DFT results

monoclinic AgSbS2 (#15), hole transport by r²SCAN + SOC → highest power factor over relaxation time (300 K) 18 ×10¹⁰ W/(m K² s), highest power factor over relaxation time (600 K) 31 ×10¹⁰ W/(m K² s), highest power factor over relaxation time (900 K) 37 ×10¹⁰ W/(m K² s)